Calculated properties

- BaSrTiSnO6 [Pmmm]: MACE-MPA-0 (machine-learned potential) (remark: doubtful: the cell and its end members may not have kept one structure) energy relative to the composition-weighted average of Ba₂TiSnO₆ and Sr₂TiSnO₆ in their P4/mmm forms 2.779 meV/atom